Calculated properties

| Crystal | Case | Theory | Remark | Initial-state O 1s core-level shift (CLS) from the mean O binding energy in the defect-free film [eV] | ΔE_B(O 1s, initial state) with respect to the same site in the defect-free cell [eV] |
|---|---|---|---|---|---|
| amorphous-phase InGaZnO₄ | O atom (bonded to 2 In and 1 Ga; 3.91 Å from the defect) at an O vacancy holding one H (charge -1; as H on metal; the missing O was bonded to 1 Ga and 2 Zn; nearest metals Ga at 1.7 Å, Zn at 1.9 Å, Zn at 2.1 Å, Ga at 3.2 Å and Ga at 3.6 Å) | DFT (r2SCAN) | not checked against measurements; a learned potential made the glass; it may ionize in a larger cell; metals trap two of the electrons, and in HSE06 such forms are almost never as stable as charge +1; without the cell's charged background, about 0.2 eV higher per unit of positive charge; with the core hole its sign may differ | -0.32 | 0.20 |